Calculated properties

1. HfWO5 in I4mm: PBEsol (remark: doubtful: it includes the strain energy of another functional's geometry) enthalpy of formation -2.56 eV atom⁻¹